[PBEsol+DMFT] Hf2ZrTiN4(11-20) surface (R-3m), film thickness 7.9 Å: largest lasting moment of a d shell in the paramagnet = 0.117 μB, largest instantaneous moment of a d shell = 1.448 μB, mass enhancement of the quasiparticles = 1.046
[hybrid DFT (HSE06)] Hg2ZnSTe2(100) surface (I-4m2), film thickness 8.7 Å: calculated band gap = 1.3 eV
[PET-OMat-S (machine-learned potential)] Au2In2SnBi (R3m): bulk modulus = 58 GPa
[BLYP] CdCo2F6 (P-31m), (10-11) surface, 13.2 Å film: largest spin moment on one atom = 2.657 μB